DFT results

(101)-oriented α-cristobalite SiO2 with a single-silanol surface concentration of 4.9 × 10¹⁴ cm⁻², Ta atom (in C6H18N3Ta; bonded to 3 N, and to O of the surface) of the adsorbed product of the step O-Ta(NMe2)4* + H → O-Ta(NMe2)3* + HNMe2 (earlier: Ta(NMe2)5 binds at O-H and loses NMe2 as HNMe2), adsorbed at an areal density of 0.61/nm²
functional: r²SCAN on r²SCAN+rVV10 geometries
remark: the product may have lower forms
net Bader charge of the tantalum atom in the ground state: 2.23 e
Bader charge on core-ionised Ta, counting the hole's positive charge: 2.12 e
ground-state μ_spin(Ta): 0.67 μ_B
local spin moment of Ta in the presence of the core hole: 0.81 μ_B
Bader electrons gained by the adsorbate upon core-hole creation (overestimates the charge transfer): 0.22

Al(111)-supported Nb5 cluster, most stable structure that is 3D or stands on the surface
functional: r²SCAN+rVV10
shortest Nb-Nb bond length in the cluster: 2.43 angstrom
nearest-neighbor distance to a surface Al atom: 2.54 angstrom
net spin magnetisation of the cluster by Hirshfeld partitioning: 0.0 μ_B
adhesion energy from a single-point free-cluster reference at the supported geometry (positive if bound): 10.64 eV

barrier-top configuration for H diffusion into ferromagnetic Co(0001), H overlayer of 10.5 nm⁻² (5/cell), least-bound adatom between its lowest-energy sites at depth ≤ 2.15 Å and at 2.15–4.3 Å, the rest remaining on the surface
functional: rev-vdW-DF2
h_H above the clean-surface top atomic plane: -1.16 angstrom
closest hydrogen–cobalt contact distance: 1.55 angstrom
distance d_H–H to the nearest neighbouring H of the overlayer: 2.40 angstrom
Bader effective charge of H: -0.23 e
change in the slab's magnetic moment: -1.6 μ_B

bare Cu(100), C atom (in C6H5CoO; bonded to H, 2 C and Co; one of 5 alike) of the adsorbed product of the step CoCp(CO)2 → Co(C5H5)(CO)* + CO*, coverage 0.99 per nm²
functional: r²SCAN ΔSCF on r²SCAN+rVV10 geometries
remark: not checked against measurements; the product may have lower forms
core-level C 1s binding-energy shift (relative to C bonded to H, 2 C and Co in gaseous CoCp(CO)2, after adding the adsorbate-free surface's work function): -1.67 eV
initial-state part of the C 1s shift (relative to C bonded to H, 2 C and Co in gaseous CoCp(CO)2, after adding the adsorbate-free surface's work function): 0.45 eV
final-state (screening) part of the C 1s shift (relative to C bonded to H, 2 C and Co in gaseous CoCp(CO)2, after adding the adsorbate-free surface's work function): -2.12 eV

SiH3SiH2SiH2 adsorbed on a silicon-terminated TaSi2(10-12) slab precovered with 7.9 bromine atoms per nm², lateral cell area: 1.53 nm²
functional: RPBE//rev-vdW-DF2
remark: the same calculation in rev-vdW-DF2 missed its lab check on clean surfaces; the surface itself rearranges; the layer rearranges into a higher form than its reference, and a lower one may exist; an adsorbed state may be short-lived; the layer has a lower arrangement that the search missed; may include a further rebuilding of the surface
change in E_ads with respect to the pristine surface (positive = less strongly bound): 1.71 eV

reaction Ti(CH3CH(CH2)O)(CH3CH(CH3)O)3* → Ti(CH3CH(CH3)O)3* + CH3CH(CH2)O* on Si/Ti-terminated Ti5Si3(0001)
functional: rev-vdW-DF2
remark: this method missed its lab check; the program warned about an electronic state; the barrier may be too low, as DFT didn't follow the whole path
forward activation barrier from the adsorbed reactant: 0.27 eV

gas-phase reaction CoCp2 + Si(OH)3(Si(OH)3) → Co(Si(OH)3)Cp + Si(OH)3(cyclo[CHCHCHCHCH]), second reactant: a molecular model of an oxygen vacancy, which is an Si-Si bond; surface modeled: silica
functional: PW6B95-D3(BJ)//ωB97X-D3(BJ)
remark: not checked against measurements; a ground state's spin is unsure
enthalpy of reaction at 298 K: 122.3 kJ mol⁻¹

adsorbate-free θ-phase TaN(0001) with Ta as the top layer, ordered monolayer of the carboxylic acid C9H18O2 (R-COOH → RCOO* + ½ H2, R = octyl)
functional: rev-vdW-DF2
remark: this kind of calculation missed its lab check; at one density or more, a carboxylate has bent over, and binds through its carbon too
surface coverage that minimizes the energy per molecule (out of 3.84, 4.48 and 5.38): 3.84 molecules/nm²

the gas-phase abstraction Rh(EtCp)(cod) + H → Rh(cyclo[C(CHCH3)CHCHCHCH])(cod) + H2, cod: 1,5-cyclooctadiene
functional: transition-state theory with Eckart tunneling on PBE0-D3(BJ)//ωB97X-D3(BJ)
remark: not checked against measurements
log10 rate constant (cm3 molecule-1 s-1, 100 °C, high-P limit): -11.2
log10 rate constant (cm3 molecule-1 s-1, 200 °C, high-P limit): -11.0
log10 rate constant (cm3 molecule-1 s-1, 300 °C, high-P limit): -10.9
log10 rate constant (cm3 molecule-1 s-1, 400 °C, high-P limit): -10.8

layered perovskite Sr4Ti3O10 (Ruddlesden-Popper) with 2 La in place of Sr and 2 Sc in place of Ti for every 2 formula units, lowest-energy arrangement found, stress-free, space group P1, axes of the ideal Ruddlesden-Popper cell with a ≤ b
functional: PBEsol on r²SCAN+rVV10 geometries
remark: not checked against measurements; the Ruddlesden-Popper cell can't hold tilts that may lower it
mean Born effective charge Z*aa of O: -2.88 e
site-averaged b-axis Born effective charge of oxygen: -2.89 e
avg. O Born effective charge (BEC, cc component): -2.79 e

Si diffusion along the coincidence interface of Cu(111) with N-terminated WC-type TaN(0001), matched at 4:3 surface cells, rotated by 30°, TaN strained by -0.6% and -0.6%
functional: DFT-PBEsol
remark: the same calculation in r2SCAN missed its lab check; an idealized interface
diffusion barrier of the Si_CuV_Cu pair along [-101]: 0.90 eV
diffusion barrier of the Si_CuV_Cu pair along [1-21]: 0.90 eV

reaction Al(iPr-amd)I* → Al(iPr-amd)* + I* on Al/Cu-terminated θ-CuAl2(101), iPr-amd: N,N'-diisopropylacetamidinate
functional: optB88-vdW//rev-vdW-DF2
remark: this method puts whole depositions too far uphill
reaction energy for separately adsorbed reactants and products: 0.14 eV